DFT results

When NiPtAl$_{2}$ (P4/mmm) is calculated with DFT-r2SCAN, the density is 9.77 g cm⁻³, the energy relative to competing phases is 64 meV per atom, the energy of cohesion is 5.21 eV per atom and the density of states at the Fermi level is 0.36 per eV per atom.

We ran r²SCAN, against HSE06's band edges on a native As interstitial in Si$_{2}$BAs (I$\bar{4}$2d) and found that its donor ionisation energy (E$_{C}$ − E$_{D}$) is 0.04 eV and its ionization energy of the deepest defect level, measured from the nearer band edge is 0.04 eV.

We ran DFT-HSE06 on tetragonal LiSmW2O8 (I-4) (remark: 4f levels left out) and found that its calculated direct band gap is 5.56 eV.

We ran DFT-r2SCAN on the (110) surface of Cu2TiAl (Fm-3m) (remark: on (110), with the saddle 0.32 eV below the gas) and found that its dissociative adsorption barrier of gas-phase NH$_{3}$ (r2SCAN) is 0.00 eV.

We ran HSEsol on Ag15PbCdIn15Se16S16 (C2) (no spin) and found that its atomic volume is 26 Å^3/atom.

We ran DFT-PBEsol on Fe$_{2}$Co$_{5}$ (C2/m) (compare: elements) and found that its volume calculated with the PBEsol functional is 10.80 Å^3/atom, its formation energy calculated with the PBEsol functional is 0.043 eV per atom and its largest atomic magnetic moment calculated with the PBEsol functional is 2.65 μ_B.

We ran r²SCAN+D4 on Ga$_{3}$AlSe$_{4}$ (P6$_{3}$mc) and found that its bulk modulus is 30 GPa.

When a single selenium impurity atom in V$_{2}$AlC MAX phase (P6$_{3}$/mmc) is calculated with DFT-PBEsol, the enthalpy of solution of Se substituting for C is 2.17 eV, the E$_{sol}$(Se_C) at the solubility limit is 3.65 eV and the misfit volume of substitutional selenium on the carbon sublattice is 13.5 Å^3.

When Ba$_{2}$Ge$_{2}$Se$_{5}$ (Pnma) is calculated with DFT-r2SCAN, the magnetic moment is 0.0 μB per atom.

We ran r²SCAN+rVV10 on Cu$_{2}$HgGeTe$_{3}$S (Cm) and found that its magnetic moment is 0.0 μB per atom.

We ran DFT-PBEsol on YHfSn (I4/mmm) and found that its bulk modulus is 79 GPa.

We ran DFT-r2SCAN on SiO$_{2}$(013) (Ibam) and found that its surface energy per unit area is 1.8 J/m². Measurements on SiO2 (amorphous) find a mean surface energy of 0.27 J/m² (surface enthalpy).